Simulation summary

Task: estimate the r2SCAN meta-GGA result for Be4BP (I41/amd).
Answer: calculated E_gap 0.00 eV

Q: What does r2SCAN+rVV10 give for KAgS (potassium silver sulfide) (Fddd)?
A: The calculated E_gap is 2.16 eV.

Task: estimate the r2SCAN+rVV10 result for Ag5Au3Hg4P8 (silver gold mercury phosphide) (Pmm2).
Answer: calculated E_gap 0.07 eV

Q: What does r2SCAN meta-GGA give for CeIrBe (P4/nmm)?
A: The calculated E_gap is 0.00 eV.